Calculated properties

Formula & Case & Functional & Remark & log10 of the thermal desorption rate constant k$_{des}$ in s⁻¹ at 200 °C & log10 of the thermal desorption rate constant k$_{des}$ in s⁻¹ at 300 °C & log10 of the thermal desorption rate constant k$_{des}$ in s⁻¹ at 400 °C \\
\hline
Al(CH$_{3}$CH(CH$_{2}$)CH$_{3}$)2I adsorbed on a (110)-oriented, aluminum-terminated Al$_{3}$Ta substrate & - & detailed balance with unit sticking on r2SCAN+rVV10//rev-vdW-DF2 & the same calculation in rev-vdW-DF2 missed its lab check on binding energies; some starts fell apart, so it may be short-lived & 0.2 & 3.4 & 5.7 \\
CH$_{3}$CHCH$_{2}$ on the Co/Si-terminated (100) surface of CoSi & - & detailed balance with unit sticking on rev-vdW-DF2 & this method missed its lab check on binding energies & 4.0 & 6.3 & 7.8 \\
AlHCl$_{2}$ surface species on an Al$_{3}$Ti(110) slab with aluminum termination & - & detailed balance with unit sticking on r2SCAN+rVV10//rev-vdW-DF2 & the same calculation in rev-vdW-DF2 missed its lab check on binding energies & -4.8 & -1.1 & 1.6 \\
Ru(0001) with adsorbed C$_{2}$H$_{6}$ & - & detailed balance with unit sticking on optB88-vdW//rev-vdW-DF2 & the same calculation in rev-vdW-DF2 missed its lab check on binding energies & 11.1 & 11.5 & 11.8 \\
CH$_{3}$CH(CH$_{3}$)CH$_{3}$ on N-terminated ε-TaN(10$\bar{1}$1) & - & detailed balance with unit sticking on r2SCAN+rVV10//rev-vdW-DF2 & the same calculation in rev-vdW-DF2 missed its lab check on binding energies & 7.7 & 9.1 & 10.1 \\
SiH2Cl2 adsorbed on Si-terminated NbSi2(10-12) & - & detailed balance with unit sticking on rev-vdW-DF2 & this method missed its lab check on binding energies; some starts fell apart, so it may be short-lived & 7.1 & 8.7 & 9.9 \\
surface-bound C$_{2}$H$_{6}$ on PtSi (011) in the b < a < c axis setting, Si-terminated & - & detailed balance with unit sticking on r2SCAN+rVV10//rev-vdW-DF2 & the same calculation in rev-vdW-DF2 missed its lab check on binding energies & 11.4 & 11.7 & 11.9 \\
Mo(PhEt)2 adsorbed on Mo(110) & PhEt: ethylbenzene & detailed balance with unit sticking on optB88-vdW//rev-vdW-DF2 & the same calculation in rev-vdW-DF2 missed its lab check on binding energies & -4.5 & -0.5 & 2.2 \\
CH$_{3}$NH$_{2}$ on Si-terminated TiSi(210) (b < c < a setting) & - & detailed balance with unit sticking on optB88-vdW//rev-vdW-DF2 & the same calculation in rev-vdW-DF2 missed its lab check on binding energies & 2.4 & 4.8 & 6.5 \\
Ir(211) with adsorbed IrF$_{5}$ & - & detailed balance with unit sticking on rev-vdW-DF2 & this method missed its lab check on binding energies & -27.8 & -19.7 & -14.0 \\
Al(CH$_{3}$)$_{3}$ on the Al/Co-terminated (110) surface of CoAl & - & detailed balance with unit sticking on optB88-vdW//rev-vdW-DF2 & the same calculation in rev-vdW-DF2 missed its lab check on binding energies; some starts fell apart, so it may be short-lived & 6.4 & 8.5 & 9.9 \\
Al(CH3CH(CH2)CH3)2(dmap) adsorbed on Al/Ni-terminated NiAl(110) & dmap: 1-dimethylamino-2-propoxide & detailed balance with unit sticking on optB88-vdW//rev-vdW-DF2 & the same calculation in rev-vdW-DF2 missed its lab check on binding energies & -1.8 & 1.8 & 4.4 \\
adsorbed Br$_{2}$ on Si-terminated tetragonal MoSi$_{2}$(112) & - & detailed balance with unit sticking on RPBE//rev-vdW-DF2 & the same calculation in rev-vdW-DF2 missed its lab check on binding energies & 5.0 & 6.7 & 7.9 \\
Pt(111) with adsorbed CH$_{2}$CHI & - & detailed balance with unit sticking on RPBE//rev-vdW-DF2 & the same calculation in rev-vdW-DF2 missed its lab check on binding energies & 9.3 & 10.8 & 11.8 \\
SiBr$_{4}$ on the Si/Ti-terminated C54 TiSi$_{2}$(131) surface (a < b < c setting) & - & detailed balance with unit sticking on r2SCAN+rVV10//rev-vdW-DF2 & the same calculation in rev-vdW-DF2 missed its lab check on binding energies; a pose with a barely broken bond is lower; some starts fell apart, so it may be short-lived & 7.4 & 8.7 & 9.7 \\
SiI3OC(CH3)(CHC(CH3)(O)) adsorbed on Ru/Si-terminated CsCl-type RuSi(110) & - & detailed balance with unit sticking on rev-vdW-DF2 & this method missed its lab check on binding energies; a lower, chelated state may have been missed & 2.4 & 5.5 & 7.6 \\
Al(CH3CH(CH2)CH3)2(CH2CHCH2) adsorbed on Al/Rh-terminated RhAl(110) & - & detailed balance with unit sticking on optB88-vdW//rev-vdW-DF2 & the same calculation in rev-vdW-DF2 missed its lab check on binding energies; a bond is so stretched that an adsorbate may be little more than its pieces & -8.7 & -3.9 & -0.5 \\
SiBr$_{3}$CH$_{3}$ surface species on a Mo$_{3}$Si(110) slab with silicon termination & - & detailed balance with unit sticking on r2SCAN+rVV10//rev-vdW-DF2 & the same calculation in rev-vdW-DF2 missed its lab check on binding energies; an adsorbed state has a lower form, perhaps behind a barrier & 10.1 & 11.2 & 11.9 \\
MoO$_{2}$I$_{2}$ surface species on a Mo$_{5}$Si$_{3}$(110) slab with silicon termination & - & detailed balance with unit sticking on RPBE//rev-vdW-DF2 & the same calculation in rev-vdW-DF2 missed its lab check on binding energies & 3.3 & 5.9 & 7.7 \\
HN(CH$_{3}$)$_{2}$ surface species on a CoSi$_{2}$(111) slab with silicon termination & - & detailed balance with unit sticking on r2SCAN+rVV10//rev-vdW-DF2 & the same calculation in rev-vdW-DF2 missed its lab check on binding energies & 2.7 & 5.1 & 6.8 \\
AlF on the Al/Ir-terminated (110) surface of IrAl & - & detailed balance with unit sticking on RPBE//rev-vdW-DF2 & the same calculation in rev-vdW-DF2 missed its lab check on binding energies & -14.2 & -9.0 & -5.3 \\
SiCl$_{3}$OCH(CH$_{2}$N(CH$_{3}$)$_{2}$)(CH$_{3}$) adsorbed on the mixed Ni/Si-terminated NiSi(111) surface & - & detailed balance with unit sticking on rev-vdW-DF2 & this method missed its lab check on binding energies & 4.3 & 6.8 & 8.6 \\
CH2NH adsorbed on Si-terminated tetragonal WSi2(112) & - & detailed balance with unit sticking on optB88-vdW//rev-vdW-DF2 & the same calculation in rev-vdW-DF2 missed its lab check on binding energies & -1.2 & 2.0 & 4.3 \\
NO on the Al/Sc-terminated (111) surface of Al$_{3}$Sc & - & detailed balance with unit sticking on RPBE//rev-vdW-DF2 & the same calculation in rev-vdW-DF2 missed its lab check on binding energies & -8.3 & -3.9 & -0.8 \\